Calculated properties

Within B1WC, Li$_{6}$MoO$_{6}$ (space group R$\bar{3}$, No. 148) is found to have a volume of 9.1 Å³/atom. SrSc2S3O (space group Cmc21) (+2.25% biaxial strain in the (001) plane) was studied in DD-RSH-CAM, where its computed band gap equals 2.64 eV.